DFT (r2SCAN) gives the (11-24) surface of δ-AuSn (P63/mmc) a work function of 4.67 eV.

perturbation theory (r2SCAN) predicts that Bi3SbO7 (P-1) has an electronic permittivity, as AMSET was given it of 5.3.

DFT (r2SCAN) gives HfCuGe2 (P4/nmm, tetragonal) a formation energy of -0.41 eV per atom.

DFT (r2SCAN) gives CeTh3O8 (R-3m, rhombohedral) a volume of 14.3 Å³ per atom.